Q: What does r2SCAN give for Ba3STe2 (space group P-3m1)?
A: The bulk modulus B is 34 GPa.

Task: estimate the PBEsol result for CaAgCu4 (space group F-43m).
Answer: volume 15 Å³ per atom

Q: What does rSCAN give for TiSiC2 (space group R3m)?
A: The volume is 12 Å³ per atom.

Task: estimate the LDA result for PdNiCuIn (space group I-4m2).
Answer: theoretical bandgap energy 0.0 eV

Task: estimate the PBEsol result for D022 VNi3 (+1.6% [001] uniaxial strain).
Answer: D(E) averaged from about 0.2 eV below to about 0.2 eV above EF 0.684 states/eV per atom, ⟨vF⟩ 2.716 10⁵ m/s, strain energy per atom 2.003 meV/atom and uniaxial normal stress (compression negative) 3.576 GPa

Q: What does r2SCAN give for HfTa2V3C6 (space group P4/mmm)?
A: The D(E) averaged from about 0.4 eV below to about 0.4 eV above EF is 0.483 states/eV per atom.

Task: estimate the MACE-MPA-0 (machine-learned potential) result for B2CS (space group I-42d).
Answer: Hill shear modulus 123.2 GPa, E_Hill 307.1 GPa, elastic stiffness coefficient c11 321.2 GPa, elastic stiffness coefficient c12 121.5 GPa, elastic stiffness coefficient c13 151.9 GPa and elastic stiffness coefficient c33 327.0 GPa

Task: estimate the PET-MAD-S 1.6 (machine-learned potential) result for CaPdAlGe (space group R3m) (remark: without LO-TO splitting).
Answer: maximum zone-center phonon frequency (no LO-TO splitting) 336 cm⁻¹

Task: estimate the r2SCAN result for BaMg2As2 (space group Fddd) (fixed BaMg2P2 cell).
Answer: theoretical minimum direct energy gap 1.165 eV

Q: What does LDA+SOC give for Nb3Mo3SnGe (space group R3) (remark: doubtful: it includes the strain energy of another functional's geometry)?
A: The heat of formation is -0.2 eV/atom.

Q: What does PET-MAD-S 1.6 (machine-learned potential) give for Zr2N (space group Pnnm)?
A: The volume is 16 Å³ per atom.

Q: What does PET-OMat-S (machine-learned potential) give for Ta2SiGe (space group Cmmm)?
A: The volume is 16 Å³ per atom.